{"formula": "the reaction cyclo[CH(O)CHCH2CH2CHCH]* → cyclo[CH(O)CHCH2CHCHCH]* + H* on Ir(211)", "xc": "rev-vdW-DF2", "remark": "this method missed its lab check", "activation energy from the adsorbed reactant [eV]": 0.24}
{"formula": "reaction H2* → 2 H* on Ru(0001) precovered with 1.3 dmpd per nm²", "case": "1.59 nm² cell, dmpd: 2,4-dimethylpentadienyl", "xc": "rev-vdW-DF2", "remark": "this method missed its lab check on clean surfaces' barriers", "activation energy from the adsorbed reactant [eV]": 0.12, "reverse activation barrier from the separately adsorbed products [eV]": 0.71, "E_TS − E(gas-phase reactant) [eV]": -0.42}
{"formula": "H–Si bond scission of SiH* to H* + Si* over the Si termination of tetragonal MoSi2(112)", "xc": "optB88-vdW//rev-vdW-DF2", "remark": "the same calculation in rev-vdW-DF2 missed its lab check; the surface itself rearranges; the saddle is mainly another motion than the bond's breaking", "activation energy from the adsorbed reactant [eV]": 0.46}
{"formula": "HCOOH(a) → COOH(a) + H(a) on the Mo(110) surface with a preadsorbed bromine density of 5.3 atoms/nm²", "case": "supercell area of 1.12 nm²", "xc": "r²SCAN+rVV10//rev-vdW-DF2", "remark": "the same calculation in rev-vdW-DF2 missed its lab check on clean surfaces' barriers; the layer rearranges into a higher form than its reference, and a lower one may exist; the barrier may be too high, as the path starts above the reactants' lowest state", "activation energy from the adsorbed reactant [eV]": 0.46, "reverse activation barrier from the separately adsorbed products [eV]": 1.14}